Calculated properties

OH-terminated amorphous HfO2 (6.7 OH nm⁻²), dichlorobis(cyclopentadienyl)hafnium adsorbed on a full inhibitor layer of (dimethylamino)trimethylsilane (bound by SiMe3(NMe2) + H* → SiC3H9* + C2H7N; 2.5 per nm²), less one molecule per cell,, cell footprint 1.19 nm² by transition-state theory on rev-vdW-DF2//r2SCAN+rVV10 (remark: not checked against measurements; one patch of a glass that a learned potential made; with estimated vibrations) → molecular desorption activation energy from the local Arrhenius slope at 250 °C 0.83 eV, log10(k_des/s⁻¹) for molecular desorption at 150 °C 7.7, log10(k_des/s⁻¹) for molecular desorption at 250 °C 9.6, log10(k_des/s⁻¹) for molecular desorption at 350 °C 10.9
amorphous Si3N4 with 4.3 NH2 and 4.3 NH per nm², (cyclopentadienyl)tris(dimethylamido)hafnium adsorbed on a full inhibitor layer of butylamine (bound by BuNH2 → C4H11N*; 1.7 per nm²), less one molecule per cell,, 1.16 nm² cell by transition-state theory on r2SCAN+rVV10 (remark: not checked against measurements; one patch of a glass that a learned potential made; the slab has a lower form; with estimated vibrations) → molecular desorption activation energy from the local Arrhenius slope at 250 °C 1.06 eV, log10 of the prefactor of molecular desorption in s⁻¹ at 250 °C 19.1, log10(k_des/s⁻¹) for molecular desorption at 150 °C 6.5, log10(k_des/s⁻¹) for molecular desorption at 250 °C 8.9, log10(k_des/s⁻¹) for molecular desorption at 350 °C 10.5
clean Ru(0001), chlorotrimethylsilane adsorbed, cell footprint 1.01 nm² by transition-state theory on r2SCAN+rVV10 → molecular desorption activation energy from the local Arrhenius slope at 250 °C 0.78 eV, log10 of the prefactor of molecular desorption in s⁻¹ at 250 °C 15.9, log10(k_des/s⁻¹) for molecular desorption at 150 °C 6.5, log10(k_des/s⁻¹) for molecular desorption at 250 °C 8.4, log10(k_des/s⁻¹) for molecular desorption at 350 °C 9.5, log10(k_des/s⁻¹) for molecular desorption at 450 °C 10.4
OH-terminated amorphous SiO2 (4.1 OH nm⁻²), RuO4 adsorbed on a full inhibitor layer of 1,2,4-triazole (bound by triazole + OH* → C2H2N3* + H2O; 3.4 per nm²), cell footprint 1.45 nm² by transition-state theory on optB88-vdW//r2SCAN+rVV10 (remark: not checked against measurements; one patch of a glass that a learned potential made; the slab has a lower form; with estimated vibrations) → molecular desorption activation energy from the local Arrhenius slope at 250 °C 0.42 eV, log10(k_des/s⁻¹) for molecular desorption at 150 °C 10.4, log10(k_des/s⁻¹) for molecular desorption at 250 °C 11.4, log10(k_des/s⁻¹) for molecular desorption at 350 °C 12.0
clean W(110), TaCl5 adsorbed on a full inhibitor layer of butanethiol (bound by BuSH → C4H9* + S* + ½ H2; 2.7 per nm²), less one molecule per cell,, cell footprint 1.48 nm² by transition-state theory on rev-vdW-DF2//r2SCAN+rVV10 (remark: not checked against measurements; with estimated vibrations) → molecular desorption activation energy from the local Arrhenius slope at 400 °C 2.94 eV, log10(k_des/s⁻¹) for molecular desorption at 250 °C -10.5, log10(k_des/s⁻¹) for molecular desorption at 400 °C -4.2, log10(k_des/s⁻¹) for molecular desorption at 550 °C -0.2
bare TiN(100), SiH3(NSi2H6) adsorbed, 1.16 nm² cell by transition-state theory on r2SCAN+rVV10 (remark: not checked against measurements) → molecular desorption activation energy from the local Arrhenius slope at 250 °C 1.84 eV, log10 of the prefactor of molecular desorption in s⁻¹ at 250 °C 20.7, log10(k_des/s⁻¹) for molecular desorption at 150 °C -1.2, log10(k_des/s⁻¹) for molecular desorption at 250 °C 3.0, log10(k_des/s⁻¹) for molecular desorption at 350 °C 5.8, log10(k_des/s⁻¹) for molecular desorption at 450 °C 7.8
clean Mo(110), MoO2Cl2 adsorbed on a full inhibitor layer of methanethiol (bound by MeSH → CH3S* + ½ H2; 7.8 per nm²), less one molecule per cell,, cell footprint 1.54 nm² by transition-state theory on optB88-vdW//r2SCAN+rVV10 (remark: not checked against measurements; the inhibitors move aside, over an unknown barrier; with estimated vibrations) → molecular desorption activation energy from the local Arrhenius slope at 400 °C 2.08 eV, log10(k_des/s⁻¹) for molecular desorption at 250 °C -2.0, log10(k_des/s⁻¹) for molecular desorption at 400 °C 2.6, log10(k_des/s⁻¹) for molecular desorption at 550 °C 5.4
OH-terminated amorphous Al2O3 (7.2 OH nm⁻²), MoO2Cl2 adsorbed on a full inhibitor layer of pyrrole (bound by pyrrole + OH* → C4H4N* + H2O; 2.7 per nm²), cell footprint 1.11 nm² by transition-state theory on HSE06-D3(BJ)//r2SCAN+rVV10 (remark: not checked against measurements; one patch of a glass that a learned potential made; the slab has a lower form; with estimated vibrations) → molecular desorption activation energy from the local Arrhenius slope at 400 °C 1.04 eV, log10(k_des/s⁻¹) for molecular desorption at 250 °C 7.6, log10(k_des/s⁻¹) for molecular desorption at 400 °C 9.9, log10(k_des/s⁻¹) for molecular desorption at 550 °C 11.3
OH-terminated amorphous TiO2 (4.1 OH nm⁻²), HfCl4 adsorbed, cell footprint 1.46 nm² by transition-state theory on r2SCAN+rVV10 (remark: not checked against measurements; one patch of a glass that a learned potential made) → molecular desorption activation energy from the local Arrhenius slope at 250 °C 1.99 eV, log10 of the prefactor of molecular desorption in s⁻¹ at 250 °C 17.7, log10(k_des/s⁻¹) for molecular desorption at 150 °C -6.1, log10(k_des/s⁻¹) for molecular desorption at 250 °C -1.5, log10(k_des/s⁻¹) for molecular desorption at 350 °C 1.5, log10(k_des/s⁻¹) for molecular desorption at 450 °C 3.7